Relaxed structures from a DFT study of the aqueous oxidation of the Ge-S bond of GeH2(OH)-SGeH3 (a cluster model of GeS2) by H2O2; 3 further explicit waters, multistep oxidation

They can include metastable forms and fragments. Learned potentials proposed many of the starting structures.

The reactants' complex (2 Ge, 14 H, 6 O and 1 S atoms, singlet), relaxed in B3LYP-D4 in a continuum of water:
23
pbc="F F F"
O -0.168 -0.262 -1.9
Ge -0.153 -2.052 -1.613
S 0.594 -2.535 0.456
Ge -1.209 -1.982 1.728
O 1.314 2.574 -1.467
O 1.951 1.281 -1.538
O 2.173 0.351 1.101
O 0.191 2.218 1.022
O -1.914 1.132 -0.366
H -0.861 0.204 -1.359
H -1.588 -2.569 -1.764
H 0.891 -2.594 -2.591
H -1.003 -0.557 2.26
H -2.456 -2.08 0.838
H -1.226 -3.01 2.869
H 0.914 2.574 -0.558
H 1.182 0.663 -1.736
H 1.757 -0.528 0.999
H 2.285 0.658 0.173
H 0.861 1.534 1.275
H 0.185 2.877 1.733
H -2.468 0.568 0.194
H -1.252 1.534 0.246

The products' complex (2 Ge, 14 H, 6 O and 1 S atoms, singlet), relaxed in B3LYP-D4 in a continuum of water:
23
pbc="F F F"
O 1.987 -0.751 -0.091
Ge 1.906 1.063 -0.198
S -0.584 -0.713 2.112
Ge -0.465 1.023 3.575
O 0.164 1.47 -0.497
O -1.521 -0.031 0.876
O -0.391 0.7 -3.038
O -2.1 -2.054 -0.972
O 0.385 -1.778 -2.185
H 1.533 -1.053 0.719
H 2.247 1.684 1.154
H 2.744 1.415 -1.424
H -1.894 1.353 4.034
H 0.407 0.466 4.71
H 0.188 2.21 2.854
H -0.916 0.56 0.327
H -1.991 -1.353 -0.291
H -0.074 -0.222 -2.852
H -0.072 1.292 -1.447
H 0.227 1.057 -3.693
H -2.282 -2.864 -0.473
H 0.974 -1.49 -1.453
H -0.473 -1.983 -1.745

An intermediate (2 Ge, 14 H, 6 O and 1 S atoms, singlet), relaxed in B3LYP-D4 in a continuum of water:
23
pbc="F F F"
O -0.685 -0.179 -1.447
Ge 0.006 1.547 -1.258
S -2.114 2.408 -0.466
Ge -2.219 1.524 1.576
O 1.739 0.7 -1.893
O 1.57 0.046 -3.18
O 0.361 -1.968 0.025
O -0.201 -1.629 2.542
O 2.734 -1.216 -0.429
H -1.654 -0.151 -1.388
H 0.796 1.834 0.03
H -0.06 2.403 -2.532
H -2.816 0.1 1.539
H -3.111 2.423 2.455
H -0.798 1.451 2.18
H 2.427 -0.42 -0.975
H 0.825 -0.562 -3.01
H 0.112 -1.824 0.999
H -0.127 -1.255 -0.546
H -0.254 -0.679 2.742
H -1.079 -1.976 2.768
H 1.368 -1.732 -0.082
H 3.179 -0.847 0.35

An intermediate (2 Ge, 14 H, 6 O and 1 S atoms, singlet), relaxed in B3LYP-D4 in a continuum of water:
23
pbc="F F F"
O -0.07 0.495 2.695
Ge -1.117 -0.515 1.663
S -1.857 0.932 -0.03
Ge -3.177 -0.588 -1.212
O 2.347 0.856 1.58
O -0.613 1.177 -0.965
O 2.625 -1.413 0.015
O 0.745 -0.939 -1.912
O 1.404 2.787 -0.155
H 0.843 0.614 2.303
H -2.368 -0.875 2.465
H -0.335 -1.627 0.96
H -3.505 0.198 -2.484
H -4.382 -0.848 -0.303
H -2.29 -1.812 -1.456
H 2.118 1.568 0.937
H 0.227 -0.16 -1.574
H 2.329 -2.175 0.535
H 2.482 0.049 1.027
H 0.093 -1.653 -1.979
H 1.93 -1.296 -0.683
H 0.641 2.243 -0.48
H 1.931 2.981 -0.945

An intermediate (2 Ge, 14 H, 6 O and 1 S atoms, singlet), relaxed in B3LYP-D4 in a continuum of water:
23
pbc="F F F"
O -0.958 -1.186 0.973
Ge -0.307 -2.119 -0.377
S 2.051 -1.849 -0.411
Ge 2.572 -1.67 1.869
O 1.294 1.489 0.228
O 2.316 -0.379 -1.047
O -3.275 0.316 -1.188
O -1.169 3.084 -1.712
O -1.237 1.281 0.306
H -1.077 -0.192 0.732
H -0.674 -1.564 -1.753
H -0.437 -3.613 -0.085
H 2.178 -3.067 2.355
H 1.725 -0.525 2.413
H 4.076 -1.402 1.818
H 1.497 2.317 -0.234
H 1.853 0.419 -0.503
H -3.324 -0.624 -0.962
H -2.536 0.67 -0.62
H -1.227 2.418 -0.971
H -2.014 3.005 -2.178
H -1.584 1.758 1.074
H 0.255 1.433 0.274

An intermediate (2 Ge, 14 H, 6 O and 1 S atoms, singlet), relaxed in B3LYP-D4 in a continuum of water:
23
pbc="F F F"
O 0.423 0.887 -0.875
Ge -0.288 1.455 0.844
S 1.981 0.91 1.574
Ge 1.818 -1.416 1.665
O 1.896 1.314 3.169
O -0.54 1.741 2.778
O -2.326 -1.53 -2.783
O 0.237 -1.621 -1.847
O -1.789 1.257 -2.596
H 1.099 1.476 -1.247
H -0.399 2.946 0.526
H -1.375 0.383 0.764
H 0.356 -1.74 1.976
H 2.789 -1.736 2.805
H 2.294 -1.868 0.285
H -2.078 0.329 -2.732
H -1.059 1.01 3.15
H -1.402 -1.665 -2.452
H -2.321 -1.869 -3.691
H 0.437 -2.242 -1.131
H 0.357 -0.717 -1.449
H 0.889 1.528 3.284
H -0.998 1.166 -2.019

An intermediate (2 Ge, 14 H, 6 O and 1 S atoms, singlet), relaxed in B3LYP-D4 in a continuum of water:
23
pbc="F F F"
O -0.821 0.535 2.035
Ge 1.549 -0.251 2.151
S 1.698 1.271 0.346
Ge 1.644 -0.339 -1.347
O 0.362 2.088 0.22
O -1.257 1.888 -1.925
O -2.087 -1.495 0.704
O -2.57 -0.494 -1.787
O 3.341 -0.675 2.077
H -0.68 1.243 1.36
H 0.819 -1.561 1.864
H 1.468 0.509 3.468
H 1.685 0.495 -2.631
H 2.912 -1.167 -1.108
H 0.343 -1.122 -1.16
H -0.682 1.921 -2.704
H -0.641 1.966 -1.15
H -1.42 -2.188 0.586
H -3.509 -0.292 -1.916
H -1.304 -0.185 1.557
H -2.105 0.38 -1.855
H -2.266 -1.156 -0.211
H 3.522 -1.372 1.426

An intermediate (2 Ge, 14 H, 6 O and 1 S atoms, singlet), relaxed in B3LYP-D4 in a continuum of water:
23
pbc="F F F"
O 0.766 1.026 2.478
Ge 0.788 -0.006 0.182
S 2.937 0.62 0.115
Ge 3.113 1.184 -2.071
O 1.215 -2.071 -1.609
O 0.504 -0.812 -1.524
O -3.103 0.022 0.64
O -1.789 0.298 3.031
O -2.146 -1.556 -1.404
H 0.834 1.992 2.418
H 0.537 -1.197 1.102
H -0.239 1.099 -0.058
H 1.923 2.074 -2.459
H 3.162 -0.087 -2.936
H 4.443 1.949 -2.145
H 1.94 -1.856 -2.224
H -1.191 -1.326 -1.507
H -2.756 -0.572 -0.073
H -2.264 0.185 2.17
H -2.325 0.93 3.534
H -0.174 0.844 2.741
H -2.15 -2.495 -1.163
H -4.026 -0.246 0.762
